Calculated properties

Within r2SCAN+rVV10, single In atom on suspended single-layer GaSe with one V_Se in the top face (adatom site after deposition from below) is found to have a Bader charge of In of 0.66 e, a Hirshfeld moment of In of 0.00 μB, a net spin moment of 1 μB and a shortest In-Se distance of 3.03 Å.

A vacancy of P in zinc-blende InP (space group F-43m) (charge +1, atom: In with 3 P at 2.51 Å, 2.9 Å from the defect) was studied in r²SCAN (remark: the vacancy's electrons may be shared out unevenly), where its Bader charge of In (ground state) equals 0.74 e and its change in the Bader charge of In (from the perfect crystal) equals -0.08 e.

A surface In atom (bonded to 4 O, and to C of the adsorbate; 1.4 Å below the adsorbate-free surface's top heavy atom) beside reacted CO (turned into CHO2 (with OH from the slab, on In and Zn)) on amorphous InGaZnO4 with 6.9 OH groups/nm² (surface coverage 0.86 nm⁻²) was studied in r2SCAN on r2SCAN+rVV10 geometries (remark: one small patch, and a learned potential made the glass; the surface is metastable, as it has a lower form; other products may be lower), where its Bader charge of In (ground state) equals 1.79 e and its Bader charge of In (with the core hole, counting its charge) equals 2.19 e.

Si-site In at a (110) planar stacking fault (SF) in tetragonal MoSi2 (moly disilicide) (space group I4/mmm, no. 139) (1/4[1-11] translation across the fault plane) was studied in r²SCAN, where its Bader charge of In (on the site nearest the fault plane) equals 0.29 e, its distance from In to its nearest atom (on the site nearest the fault plane) equals 2.65 Å, its Bader charge of In (far from the fault) equals 0.29 e, its distance from In to its nearest atom (far from the fault) equals 2.643 Å and its relaxation volume (far from the fault) equals 9.4 Å³.

Ge-site In substitution at the I3 (T2) fault lying in the (0001) plane of hexagonal Ge (germanium) (space group P6_3/mmc, no. 194) (charge state -1) was studied in r2SCAN (VASP), where its Bader charge of In (on the site nearest the fault plane) equals 0.4 e, its shortest In-Ge distance (on the site nearest the fault plane) equals 2.556 Å, its displacement of In off its site (on the site nearest the fault plane) equals 0.02 Å, its Bader charge of In (far from the fault) equals 0.4 e, its shortest In-Ge distance (far from the fault) equals 2.560 Å and its displacement of In off its site (far from the fault) equals 0.01 Å.

Pb at the In position in c-diindium trioxide (charge +1, on the In site with 6 O at 2.13 to 2.23 Å, atom: In with 6 O at 2.11 to 2.26 Å, 3.4 Å from the defect) was studied in r²SCAN, where its Bader charge of In (ground state) equals 1.93 e and its change in the Bader charge of In (from the perfect crystal) equals 0.00 e.

an added In atom in a-Ta2O5 (+3 charge state, average over supercells) was studied in r²SCAN (remark: a learned potential made the glass), where its Bader charge of In (at the transition state of migration) equals 1.98 e, its net spin moment (at the transition state of migration) equals 0 μB, its distance from In to its nearest atom (at the transition state of migration) equals 2.01 Å and its strain energy of the glass (at the transition state of migration) equals 4.77 eV.

Ir-site In at the (111) ISF in cubic Ir (iridium) (space group Fm-3m, no. 225) was studied in r²SCAN, where its Bader charge of In (on the site nearest the fault plane) equals 1.03 e, its distance from In to its nearest atom (on the site nearest the fault plane) equals 2.766 Å, its Bader charge of In (far from the fault) equals 1.03 e, its distance from In to its nearest atom (far from the fault) equals 2.759 Å and its relaxation volume (far from the fault) equals 4.6 Å³.

Within r²SCAN, an extra In atom in H-free amorphous silicon oxycarbide with 9% C (net charge +1, mean of per-cell minimum-energy sites) (remark: the glass is a bond-switching model) is found to have a Bader charge of In of 0.92 e and a net spin moment of 0 μB.

Within r2SCAN on r2SCAN+rVV10 geometries, an In atom (in ClIn; bonded to Cl, and to 2 Ru of the surface) of reacted InCl3 (split into ClIn (on Ru) and 2 × Cl (on Al and Ru)) on bare RuAl(110) (coverage 1.00 per nm²) (remark: other products may be lower) is found to have a Bader charge of In (ground state) of 0.61 e, a Bader charge of In (with the core hole, counting its charge) of 0.73 e and an adsorbate's gain of Bader electrons with the core hole (which overstates the charge transfer) of 0.88.

Within r²SCAN, In replacing Ga at the coherent twin interface with (111) twin plane in cubic GaSb (gallium(III) antimonide) (space group F-43m, no. 216) (rotation-type twin, total supercell charge 0) is found to have a Bader charge of In (on the site nearest the fault plane) of 0.50 e, a distance from In to its nearest atom (on the site nearest the fault plane) of 2.791 Å, a Bader charge of In (far from the fault) of 0.50 e, a distance from In to its nearest atom (far from the fault) of 2.788 Å and a relaxation volume (far from the fault) of 12.0 Å³.

The C-C pair (C(As)–C(As)) in CuAu-I ordered In0.5Ga0.5As (In and Ga in alternate (001) planes (the real alloy is mostly random), charge +2, atom: In with 2 C at 2.64 to 3.11 Å, 2 As at 2.70 to 2.80 Å and 1 In at 3.07 Å, 2.0 Å from the defect) was studied in r²SCAN (remark: leaves out electrons in basins with no nucleus), where its Bader charge of In (ground state) equals 0.54 e and its change in the Bader charge of In (from the perfect crystal) equals -0.17 e.

Within r²SCAN, an added In atom in a-Ta50Si20N30 (inserted into the largest voids, then relaxed, average over sites) (remark: a learned potential made the glass) is found to have a Bader charge of In (at the easiest hop's saddle) of 0.08 e, a Bader volume of In (at the easiest hop's saddle) of 19.3 Å³, a magnetic moment of In (at the easiest hop's saddle) of 0.0 μB and a distance from In to its nearest atom (at the easiest hop's saddle) of 2.44 Å.

an excess In atom dissolved in porous OSG (SiCOH) at two methyl groups per three Si (net charge +2, mean of per-cell minimum-energy sites) was studied in r²SCAN (remark: the glass is a bond-switching model), where its Bader charge of In equals 1.46 e and its net spin moment equals 1 μB.

An In atom (in CH3In; bonded to C, and to 3 Mo of the surface) of reacted InMe3 (split into CH3In (on Mo) and 2 × CH3 (on Mo)) on Mo(110), with half a layer of O in threefold hollows (2×1) (coverage 0.89 per nm²) was studied in r2SCAN on r2SCAN+rVV10 geometries (remark: other products may be lower), where its Bader charge of In (ground state) equals 0.76 e, its Bader charge of In (with the core hole, counting its charge) equals 0.80 e and its adsorbate's gain of Bader electrons with the core hole (which overstates the charge transfer) equals 0.97.

An In atom (in CH3In; bonded to C, and to 2 Si of the surface) of reacted InMe3 (split into CH3In (on Si) and 2 × CH3 (on Si)) on p(2×2) asymmetric-dimer reconstruction of clean Si(100) (surface coverage 0.85 nm⁻²) was studied in r2SCAN on r2SCAN+rVV10 geometries (remark: other products may be lower), where its Bader charge of In (ground state) equals 0.69 e, its Bader charge of In (with the core hole, counting its charge) equals 0.77 e and its adsorbate's gain of Bader electrons with the core hole (which overstates the charge transfer) equals 0.75.

Within r²SCAN, In replacing Nb at the coherent twin interface with (112) twin plane in cubic Nb (columbium) (space group Im-3m, no. 229) (translated along the interface relative to the ideal geometry) is found to have a Bader charge of In (on the site nearest the fault plane) of -0.73 e, a distance from In to its nearest atom (on the site nearest the fault plane) of 2.904 Å, a Bader charge of In (far from the fault) of -0.75 e, a distance from In to its nearest atom (far from the fault) of 2.947 Å and a relaxation volume (far from the fault) of 2.9 Å³.

one In atom on free-standing monolayer 1H-WSe2 with two Se vacancies, one in each face and as close as they can be (where it lands) was studied in r2SCAN+rVV10, where its Bader charge of In equals 0.48 e, its Hirshfeld moment of In equals 0.02 μB, its net spin moment equals 1 μB and its shortest In-W distance equals 3.29 Å.

Within r²SCAN, decohesion at a (111) layer of indium atoms substituting for aluminum in cubic Al (aluminium) (space group Fm-3m, no. 225) (In coverage 3.63 atoms nm⁻² or 1 per 4 primitive 1×1 cells, no net cell charge, cleavage through a 2.30 Å interlayer gap, In on the relaxed free surface after separation) is found to have a Bader charge of In of -0.25 e, a shortest In-Al distance of 2.938 Å and a height of In above the outermost host atom of 0.83 Å.

In on Si's site at the stacking fault on (0001) in TaSi2 (space group P6222) (with a shift of 1/6[2-1-10]) was studied in r²SCAN, where its Bader charge of In (on the site nearest the fault plane) equals 0.04 e, its distance from In to its nearest atom (on the site nearest the fault plane) equals 2.678 Å, its Bader charge of In (far from the fault) equals 0.01 e, its distance from In to its nearest atom (far from the fault) equals 2.653 Å and its relaxation volume (far from the fault) equals 9.3 Å³.

Within r²SCAN, vacancy-assisted In migration in orthorhombic NiSi (nickel monosilicide) (space group Pnma, no. 62) (Si-site species + V_Si pair, cell setting with b < a < c) is found to have a Bader charge of In (in the lowest state) of 0.60 e, a magnetic moment of In (in the lowest state) of 0.0 μB, a relaxation volume (in the lowest state) of 3.4 Å³, a shortest In-Ni distance (in the lowest state) of 2.42 Å and a shortest In-Si distance (in the lowest state) of 2.69 Å.

In replacing C at the coherent twin interface with (111) twin plane in cubic C (carbon) (space group Fd-3m, no. 227) (q = 0, including its carrier, as in heavily doped material) was studied in r²SCAN, where its Bader charge of In (on the site nearest the fault plane) equals 1.33 e, its distance from In to its nearest atom (on the site nearest the fault plane) equals 1.888 Å, its Bader charge of In (far from the fault) equals 1.34 e, its distance from In to its nearest atom (far from the fault) equals 1.887 Å and its relaxation volume (far from the fault) equals 16.4 Å³.

Within r²SCAN, In on Si's site in TiSi2 (space group Fddd) is found to have a Bader charge of In of -0.11 e, a magnetic moment of In of 0.0 μB, a relaxation volume of 11.1 Å³, a shortest In-Si distance of 2.65 Å and a shortest In-Ti distance of 2.66 Å.

Within r²SCAN, an added In atom in a-Si4O5N2 (net charge +3, mean of per-cell minimum-energy sites) (remark: a learned potential made the glass) is found to have a Bader charge of In of 1.72 e and a net spin moment of 0 μB.